Calculated properties

Formula; Symmetry; System; Functional; Cell volume per atom [Å³ per atom]
FePd2Au; R-3m; -; optPBE-vdW; 15.5
MgPd2Ag; Fm-3m, cubic; -; PET-OMat-S (machine-learned potential); 16.3
V3RhPt4; Amm2, orthorhombic; 16 GPa; DFT-r2SCAN; 13.4
Ga2BN3; Imm2, orthorhombic; -; revTPSS; 9.4
Pb5SnSe6; P-3m1, trigonal; (11-20) in-plane biaxial strain of +3%; DFT-PBEsol; 29.1
TaRu2In; Fm-3m; -; DFT-HSE06; 15.7
AgCuNiSn; Pmmm, orthorhombic; -; rVV10; 15.8
Mo3CoNi2Si3; P3m1, trigonal; -; DFT-PBEsol; 14.0